Calculated properties

Formula; Space group; Method; Formation enthalpy [eV atom⁻¹]
VMoB2; Cc; r2SCAN; -0.72